DFT results

* Rb6AlP3 in #11: r²SCAN+rVV10 m_e* (11° from a*) 0.24 mₑ, effective mass of electrons at an angle of 11° to the crystallographic c axis 0.28 mₑ, electron mass parallel to the b-axis 0.40 mₑ
* LaAsS in I4/mmm: r²SCAN ⟨q_Bader⟩(La) 1.82 e, ⟨q_Bader⟩(As) -0.53 e, ⟨q_Bader⟩(S) -1.28 e
* Li2NiBr4 in #65: r²SCAN+U E(VB) − E(VB−1) in the spin channel of the valence-band maximum 0.06 eV
* Ba2RhAu3Sn4 in P-4m2: r²SCAN barium 5p occupation number per atom 6.0, occupied Ba 5p band centre relative to E_F -13.72 eV, rhodium 4d occupation number per atom 8.6, occupied Rh 4d band centre relative to E_F -1.94 eV, gold 5d occupation number per atom 9.7, occupied Au 5d band centre relative to E_F -5.00 eV